compound	system	functional	remark	result
fluorinated monoclinic HfO2(-111) with a surface F density of 18.3 × 10¹⁴ cm⁻²	C atom (bonded to 3 H and C; C-C 1.52 Å) of intact adsorbed Hf(NEtMe)4, adsorption density 0.76 nm⁻²	r2SCAN on r2SCAN+rVV10 geometries	the surface is metastable, as it has a lower form; a bond of the surface opens	ground-state partial charge on C from Bader analysis 0.00 e; C Bader charge (core-hole state, incl. hole charge) -1.13 e; screening electrons gained by the adsorbate with the core hole (Bader count, which overstates charge transfer) 0.08
hydroxylated monoclinic ZrO2(-111), with 4.5 bridging OH per nm²	C atom (bonded to H, C and N; 1.6 Å above the adsorbate-free surface's top heavy atom) of intact adsorbed imidazole, coverage 0.75 per nm²	r2SCAN on r2SCAN+rVV10 geometries	-	ground-state partial charge on C from Bader analysis 0.57 e; C Bader charge (core-hole state, incl. hole charge) -0.79 e; screening electrons gained by the adsorbate with the core hole (Bader count, which overstates charge transfer) 0.11
Ru(0001), with a quarter layer of O in hcp hollows (2×2)	C atom (bonded to 3 H and C; 5.1 Å above the adsorbate-free surface's top heavy atom; one of 3 alike) of intact adsorbed Mo(NtBu)2(NMe2)2, coverage 0.57 per nm²	r2SCAN on r2SCAN+rVV10 geometries	the hole is probably overscreened in this small cell; a charge-transfer final state, so the main line may lie higher	C Bader charge (core-hole state, incl. hole charge) -1.09 e; screening electrons gained by the adsorbate with the core hole (Bader count, which overstates charge transfer) 0.65
hydroxylated wurtzite ZnO(0001) surface with 5.6 OH per nm² in bridge sites	C atom (in C6H16NSi; bonded to H, N and 2 C; one of 2 alike) of reacted SiH3(NiPr2) (split into C6H16NSi (on O) and H (on Zn)), adsorption density 0.92 nm⁻²	r2SCAN on r2SCAN+rVV10 geometries	the slab has an unscreened polarization field; other products may be lower	ground-state partial charge on C from Bader analysis 0.41 e; C Bader charge (core-hole state, incl. hole charge) -0.71 e; screening electrons gained by the adsorbate with the core hole (Bader count, which overstates charge transfer) 0.11; range of initial-state C 1s core-level shifts among like atoms (max − min) 0.14 eV
pristine Rh(111)	C atom (in C8H13Pt; bonded to 3 H and Pt; C-Pt 2.05 Å) of the adsorbed product of the step Pt(MeCp)Me3 → Pt(MeCp)Me2* + Me*, adsorption density 1.01 nm⁻²	r2SCAN on r2SCAN+rVV10 geometries	the product may have lower forms	ground-state partial charge on C from Bader analysis -0.08 e
bare Cu2O (111) substrate	C atom (in CH3O3S; bonded to 3 H and S) of reacted MeSO3H (split into CH3O3S (on Cu) and H (on O)), adsorption density 0.81 nm⁻²	r2SCAN on r2SCAN+rVV10 geometries	another termination may be more stable; the surface is metastable, as it has a lower form; includes a rearrangement of the slab; other products may be lower	ground-state partial charge on C from Bader analysis -0.15 e
clean α-Al2O3(0001) slab	C atom (bonded to O and Co, and to O of the surface) of intact adsorbed dicobalt hexacarbonyl tert-butylacetylene, adsorption density 0.73 nm⁻²	r2SCAN on r2SCAN+rVV10 geometries	a bond of the surface opens	ground-state partial charge on C from Bader analysis 1.34 e
Ti3AlC(001)/m-HfO2(001)/Ti3AlC(001) MIM structure	C atom (bonded to 5 Ti at 2.01 to 2.13 Å; 2.1 Å from the defect's centre; 2.0 Å into the electrode from the electrode's outer plane) at a Ti vacancy (in the electrode's outer plane) in a stack	r²SCAN	one small model of the interface; atoms move off their sites; the stack's own moments are left out	Bader partial charge q of carbon (ground state) -2.06 e